{"formula": "tetragonal Ir1 Mo1 Pt8", "sg": "P4/m", "xc": "MS-B86bl", "formation energy from the elements [eV per atom]": -0.16}